1. orthorhombic Ag2CdS4Si (Pmn21), Pb atom occupying an Ag lattice site, 1/8 substitution: rev-vdW-DF2 (remark: doubtful: it includes the strain energy of another functional's geometry) ΔE_sub 1.0 eV
2. delta-Al3Ni2 (P-3m1), Pt atom occupying an Al lattice site (6-fold site), 1/18 substitution: r2SCAN meta-GGA ΔE_sub 1.4 eV